DFT results

The reaction SbH* → Sb* + H* (decomposition of an adsorbed fragment; the group's H moves to a surface Si atom that is two bonds from its site) bridging the two atoms of one dimer (Si and Si) on clean Si(001)-(2×1) apart from the reaction site (2.36 nm² slab cell) was studied in r²SCAN+rVV10, where its length of the new H-Si bond in the product equals 1.49 Å.
Within r²SCAN+rVV10, the reaction SiHCl2* → SiCl2* + H* (decomposition of an adsorbed fragment; the group's H moves to a surface Si atom that is three or more bonds from its site, and its Si atom bonds to a surface Ge atom that is two bonds from its site) at the two atoms of one dimer (Si-SiHCl2 and Si-H) on otherwise clean Si0.5Ge0.5(001)-2×1, strained to the lattice of Si (−2.0%) (2.36 nm² cell) (remark: one random arrangement of the alloy; the reference surface relaxed to a lower form) is found to have a length of the new H-Si bond in the product of 1.49 Å and a length of the new Si-Ge bond in the product of 2.47 Å.